InGaZnO4 quenched into the amorphous state at 270 K ps⁻¹, O atom (bonded to 2 In, 1 Ga and 1 Zn at 1.86 to 2.43 Å), defect-free, quenched sample 7 by r2SCAN with semicore states (remark: such values missed their lab check; a learned potential made the glass) -> quadrupole coupling C_Q of ¹⁷O -3.57 MHz
amorphous In-Ga-Zn oxide (In:Ga:Zn = 1:2:1), O atom (bonded to 1 In, 1 Ga and 1 Zn; 3.94 Å from the defect) at an O vacancy holding two H (charge +2; as one H on metal and a hydroxyl; the missing O was bonded to 2 In, 1 Ga and 1 Zn; nearest metals Zn at 2.0 Å, Ga at 2.1 Å, In at 2.5 Å, In at 2.9 Å and Ga at 3.2 Å) by LAK on r2SCAN geometries (remark: such values missed their lab check; a learned potential made the glass) -> quadrupole coupling C_Q of ¹⁷O 4.41 MHz
amorphous In-Ga-Zn oxide (In:Ga:Zn = 1:1:4), O atom (bonded to 1 In, 1 Ga and 2 Zn at 1.90 to 2.17 Å), defect-free, quenched sample 1 by r2SCAN meta-GGA (remark: such values missed their lab check; a learned potential made the glass) -> quadrupole coupling C_Q of ¹⁷O -2.15 MHz, field-gradient asymmetry η 0.79
amorphous 4:2:3 indium-gallium-zinc oxide, O atom (bonded to 1 Ga and 2 Zn at 1.82 to 1.96 Å), defect-free, quenched sample 4 by LAK on r2SCAN geometries (remark: such values missed their lab check; a learned potential made the glass) -> quadrupole coupling C_Q of ¹⁷O 5.37 MHz